Calculated properties

AuCu4Ti (F-43m, no. 216); r2SCAN; wavelength (dip in reflectance) 410 nm; reflectance (dip in reflectance) 52 %
rhombic elemental sulfur; r2SCAN+rVV10; distance to the next valence band 0.12 eV
Ti2Sc2N3 (C2/m, no. 12); r2SCAN; mean Bader basin volume (Sc) 9.8 Å³; mean Bader basin volume (Ti) 12.7 Å³; mean Bader basin volume (N) 13.0 Å³
Al2SrBa (Amm2, no. 38); r2SCAN; field gradient Vzz (Ba) -2.92 ×10²¹ V/m²; field gradient's asymmetry (Ba) 0.75; quadrupole coupling size (Ba) 16.6 MHz; highest NQR line (Ba) 9.07 MHz; field gradient Vzz (Sr) 1.62 ×10²¹ V/m²; field gradient's asymmetry (Sr) 0.03
Pb2Rb2Te2Se (C2/m, no. 12); r2SCAN+rVV10; formation energy -0.78 eV/atom
Ag3SbCl8 (C222, no. 21); r2SCAN+rVV10; volume 26.3 Å³/atom
C12H38CuO14S8 (P-1, no. 2); r2SCAN+rVV10; volume 9.5 Å³/atom
C18H20Cd2N10O12 (P-1, no. 2); r2SCAN+rVV10; shear modulus 10.9 GPa; Young's modulus 29.1 GPa; Poisson ratio 0.33; density 2.26 g/cm³; hydrostatic bulk modulus 23.4 GPa; universal anisotropy index 3.8
In2MnAgTe4 (Fmm2, no. 42); r2SCAN+rVV10; states at Fermi level with spin-orbit coupling 0.25 per eV per atom
Ca3Zn3Ga8 (Immm); r2SCAN; reflectance (450 nm) 65 %; reflectance (550 nm) 64 %; reflectance (633 nm) 62 %; reflectance (650 nm) 61 %
P4N4F8 (P21/c, no. 14); r2SCAN+rVV10; nearest neighbours (P–F) 1.53 Å; nearest neighbours (P–N) 1.55 Å
Sr2PtAu3Ge4 (P-4m2); r2SCAN; plasma frequency 5.04 eV; rms Fermi velocity 6.72 ×10⁵ m/s; resistivity times mean free path 14.0 ×10⁻¹⁶ Ω m²; lowest plasma frequency 3.37 eV; highest plasma frequency 5.70 eV; resistivity times mean free path along best axis 10.9 ×10⁻¹⁶ Ω m²
Ni2MnNb (P4/mmm, no. 123); r2SCAN; mean interband ε2 from 800 to 2500 nm 37
Cs6CdO4 (P63mc); r2SCAN+rVV10; mean Bader charge (Cs) 0.75 e; mean Bader charge (Cd) 1.02 e; mean Bader charge (O) -1.38 e
PbBaBr4 (P4/mmm, no. 123); r2SCAN shifted to the HSE06 gap with spin–orbit coupling; refractive index at long wavelengths 2.06; electronic permittivity 4.25; refractive index at 589 nm 2.16; birefringence at long wavelengths 0.013; birefringence at 589 nm 0.021; Abbe number 13
InPt8Rh4 (C2/m, no. 12); r2SCAN; formation energy -0.12 eV/atom
ZnY2 (I4/mmm, no. 139); r2SCAN; interband ε2 (3 eV) 11; interband ε2 (5 eV) 5.0
NiBaGe (C2/m, no. 12); r2SCAN; field gradient Vzz (Ba) 6.32 ×10²¹ V/m²; field gradient's asymmetry (Ba) 0.85; quadrupole coupling size (Ba) 36.1 MHz; highest NQR line (Ba) 20.1 MHz; field gradient Vzz (Ni) -3.55 ×10²¹ V/m²; field gradient's asymmetry (Ni) 0.26
Ni3B (Cmcm); r2SCAN; unscreened plasma energy of free electrons 4.54 eV; least unscreened plasma energy over polarisations 4.32 eV; plasmonic quality −ε1/ε2 at 633 nm 0.60; sunlight absorbed by an opaque piece 35 %; daylight through a 10 nm film 33 %; mean interband ε2 from 800 to 2500 nm 49
PtY2As2 (P63mc, no. 186); r2SCAN; electrons per atom (filled shells, As 4p) 3.9; band centre from the Fermi level (filled shells, As 4p) -3.25 eV
VNb3Ba4O12 (Im-3m, no. 229); r2SCAN+U; quadrupole coupling size (Nb) 74.3 MHz; highest NQR line (Nb) 12.4 MHz; field gradient Vzz (V) 0.00 ×10²¹ V/m²
MnMoZr (Imma, no. 74); r2SCAN; quadrupole coupling size (Mo) 4.39 MHz; highest NQR line (Mo) 1.31 MHz; field gradient Vzz (Mn) -1.81 ×10²¹ V/m²; field gradient's asymmetry (Mn) 0.59; quadrupole coupling size (Mn) 14.4 MHz; highest NQR line (Mn) 4.07 MHz
ThFeCl6 (C2/c, no. 15); r2SCAN+U+rVV10; volume 28.0 Å³/atom
V2NiS4 (C2/m, no. 12); r2SCAN; Curie Weiss temperature 83 K